Calculated properties

When cubic YCu2Sn (Fm-3m) is calculated with HSE, the B0 is 91 GPa. When orthorhombic Ba2CuPdSn6 (Amm2) is calculated with PET-MAD-S 1.6 (machine-learned potential), the B0 is 54 GPa. When tetragonal MgNbRh2 (P4/mmm) is calculated with GGA-PBEsol, the B0 is 147 GPa. When tetragonal Mo2WAl (P4/mmm) is calculated with PET-OMAD-S (machine-learned potential), the B0 is 219 GPa.